First-principles data

NiSn (space group C2/m), (31-1) surface, no spin by r²SCAN → E_surf 1.15 J/m²